Simulation summary

clean monoclinic HfO2(001) surface, surface Hf atom (bonded to 5 O, and to C of the adsorbate; 0.8 Å below the adsorbate-free surface's top heavy atom) beside intact adsorbed AlMe3, adsorption density 0.95 nm⁻² by r2SCAN+rVV10 (remark: the surface is metastable, as it has a lower form; at best metastable, as a reacted form is lower) → minimum bond distance r_min(Hf–O) 1.99 Å, d_max(Hf–O) 2.43 Å, d(Hf–C_ads) 2.43 Å